Calculated properties

With r2SCAN+rVV10, we obtain for the reaction Si3H8(g) → Si2H5* + SiH3* (dissociative adsorption; the two halves go to facing atoms of two dimer rows) at whichever two nearby dimer atoms give the lowest path (bare Si and bare Si) on clean (001) surface of silicon with 2×1 periodicity (2.36 nm² cell) (remark: a state with two lone dangling bonds may have a lower, spin-polarized form) a zero-point correction to ΔE_rxn, from the separated reactants to the product of 0.04 eV. Calculations on the reaction H(g) + H* → H2(g) (abstraction by a radical) at a surface Ge atom next to Si on H-covered Si(001)-2×1 (2.36 nm² cell) with r2SCAN+rVV10 yield a ZPE contribution to the overall reaction energy, with reactants and products both at infinite separation of 0.07 eV.